Calculated properties

| crystal | system | theory | remark | vibrational frequency in the harmonic approximation [cm-1] |
|---|---|---|---|---|
| (101) surface of α-cristobalite SiO2 with 4.9 Q³ silanols/nm² | band of the bend of OH bonded to Si and Zr (one mode per cell) at the reacting site after the step O-SiMe3* + ZrCl4 → O-ZrCl3* + SiMe3Cl (earlier: SiMe3(NMe2) binds at O-H and loses NMe2 as HNMe2), 1.6 nm² cell | rev-vdW-DF2 | such values missed their lab check in r2SCAN+rVV10; the product may have lower forms | 1104 |